| formula | space group | case | method | result |
|---|---|---|---|---|
| NbGeAs | No. 129 | - | RPA on RPBE's orbitals, for r2SCAN's lowest face | surface energy in the random phase approximation 1.34 J m⁻² |
| V4Ni5 | I4/mmm | no spin | DFT-r2SCAN | formation energy per atom -0.1 eV/atom |